Computed values

## LaMnInO5 [Pbam, #55]
r²SCAN+U results
G: 66 GPa
Young's modulus E: 174 GPa

## double perovskite Ba2NiMoO6 [Fm-3m]
r²SCAN+rVV10 results
G: 80 GPa
Young's modulus E: 204 GPa

## LuHfN2 [R-3m]
r²SCAN results
G: 179 GPa
Young's modulus E: 428 GPa

## La4MgSi3O13 [P63, #173]
r²SCAN results
G: 53 GPa
Young's modulus E: 141 GPa